[N12] CrCoP2 [P21/m, No. 11], (001)-oriented surface, 17.3 Å thick film: work function = 5.03 eV
[DFT-r2SCAN] NiPdIr2 [R-3m, No. 166], (11-20)-oriented surface, 6.7 Å thick film: work function = 4.83 eV
[HISS] Mo3Ta2S5Se5 [Cm, No. 8], free-standing 2D crystal, 1-layer (remark: doubtful): work function = 5.87 eV
[DFT-PBEsol] Zn2RuZr3 [P-3m1, No. 164], (10-10)-oriented surface, 15.9 Å thick film: work function = 3.72 eV
[DFT (LDA)] IrNi3CuAl5 [P4mm], (110) surface, 6.2 Å film: work function = 4.81 eV
[r²SCAN+SOC] ScTe [P4/nmm, No. 129], (110)-oriented surface, 5.6 Å thick film: work function = 3.65 eV
[AM05] KAgF3 [Pnma], (100) surface, 6.2 Å film: work function = 6.19 eV
[r²SCAN+D3(BJ)] Zr2SeTe3 [Pm, No. 6], free-standing 2D crystal, number of layers: 2: work function = 5.00 eV